According to RPBE//rev-vdW-DF2, the CH2CHCH/Mo(110) adsorption system (remark: the same calculation in rev-vdW-DF2 missed its lab check) has a formation energy relative to CH4(g) and H2(g) of 2.65 eV.
According to DD-PBE0, interstitial F in loosely packed, low-density amorphous InGaZnO4 (5.53 g/cm³) (at a site where it rests at charge -1 as a fluoride ion, with F bonded to Zn at 1.98 Å, In at 2.09 Å, Fermi level at the conduction band minimum, against ½F2) (remark: a learned potential made the glass; not checked against measurements; one site in one model) has a defect formation energy E^f[X^q] for q = -1 of -4.24 eV.
According to rev-vdW-DF2, cyclo-C(CHCH)CHCHCHCH adsorbed on Ir(211) (remark: this method missed its lab check) has a formation energy relative to CH4(g) and H2(g) of 5.35 eV.
According to r2SCAN+rVV10//rev-vdW-DF2, CH3CH2O(ads) on Ru(0001) with an initial EtCp coverage of 1.9 per nm² (1.59 nm² cell) (remark: the same calculation in rev-vdW-DF2 missed its lab check on clean surfaces) has a formation energy referenced to gas-phase CH4, H2O and H2 of 0.93 eV.
According to r2SCAN+rVV10//rev-vdW-DF2, adsorbed N atom on W(110) (remark: the same calculation in rev-vdW-DF2 missed its lab check) has a formation energy relative to NH3(g) and H2(g) of -1.17 eV.
According to r2SCAN+rVV10//rev-vdW-DF2, CH3C(CH)NC(CH3)N/NiAl(110) with mixed Al/Ni termination (remark: the same calculation in rev-vdW-DF2 missed its lab check) has a formation energy referenced to gas-phase CH4, NH3 and H2 of 5.68 eV.
According to rev-vdW-DF2, atomic hydrogen on the (111) surface of rhodium precovered with 1.9 ethylcyclopentadienyl groups per square nanometer (1.57 nm² cell) (remark: this method missed its lab check on clean surfaces) has a formation energy w.r.t. H2 gas of -0.49 eV.
At the r2SCAN meta-GGA level, interstitial O near the interface of amorphous Al2O3 on amorphous InGaZnO4 (0.5 Å into the amorphous InGaZnO4 from interface 1, bonded to 1 O at charge +2, bonded to 2 Ga + 1 Zn at charge -2, Fermi level at the VBM of amorphous InGaZnO4, against O2 molecules) (remark: one site in one model; not checked against measurements) shows an E^f (q = +2) of 0.38 eV, an E^f (q = +1) of 0.68 eV and an E^f (q = 0) of 1.22 eV.